elementary step SiH3Cl* → SiH2Cl* + H* on the Si termination of tetragonal MoSi2(112) at 14.5 nm⁻² F precoverage, 1.24 nm² cell by RPBE//rev-vdW-DF2 (remark: not checked against measurements; the surface itself rearranges; the layer rearranges into a higher form than its reference, and a lower one may exist; the layer has a lower arrangement that the search missed; may include a further rebuilding of the surface) -> ΔE_rxn (species adsorbed separately) 0.54 eV
scission of SiCl2I2* into SiClI2* and Cl* on the (011) face of PtSi terminated by Si (axes b < a < c) by r²SCAN+rVV10//rev-vdW-DF2 (remark: not checked against measurements; a pose with a barely broken bond is lower; a bond is so stretched that an adsorbate may be little more than its pieces) -> ΔE_rxn (species adsorbed separately) -2.09 eV
bond scission of adsorbed CH3C(C)CHC(CH3)CH2O that gives CH3C(C)CHC(CH3)CHO* and H* on ruthenium (0001) by r²SCAN+rVV10//rev-vdW-DF2 (remark: not checked against measurements) -> ΔE_rxn (species adsorbed separately) -0.42 eV
bond scission of adsorbed Al(CH3)Br that gives Al(CH3)* and Br* on molybdenum (111) by rev-vdW-DF2 (remark: this method puts whole depositions too far uphill) -> ΔE_rxn (species adsorbed separately) -0.35 eV